Task: estimate the r2SCAN meta-GGA result for InSnSb [P63mc] (-2.4% uniaxial strain along [0001]).
Answer: mean transverse strain 0.744 %

Task: estimate the r2SCAN meta-GGA result for TiNbMoZn [P4mm] (-2% uniaxial strain along [001]).
Answer: mean transverse strain 0.557 %

Q: What does r2SCAN meta-GGA give for Ta3AlC2 [P63/mmc] (+1.5% uniaxial strain along [0001])?
A: The mean transverse strain is -0.325 %.

Task: estimate the r2SCAN meta-GGA result for NaMgBN2 [I-4m2] (under uniaxial strain of -0.75% in the [001] direction).
Answer: mean transverse strain 0.268 %

Q: What does r2SCAN meta-GGA give for LiZrSe2 [P-3m1] (-0.75% uniaxial strain along [0001])?
A: The mean transverse strain is 0.122 %.

Task: estimate the r2SCAN meta-GGA result for Ni3C [R-3c] (under uniaxial strain of +2% in the [11-20] direction).
Answer: mean transverse strain -0.737 %

Task: estimate the r2SCAN meta-GGA result for ZnCN2 [I-42d] (under uniaxial strain of -1% in the [110] direction).
Answer: mean transverse strain 0.201 %

Task: estimate the r2SCAN meta-GGA result for BeS [P42/mnm] (under uniaxial strain of +0.5% in the [001] direction).
Answer: mean transverse strain -0.128 %